According to HSE12s, Si6SnC2Ge3 (Fmm2) has a vL (polycrystal) of 6.856 km s⁻¹, a transverse acoustic velocity vT in polycrystalline form of 3.993 km s⁻¹ and a θD from elastic constants of 499.1 K.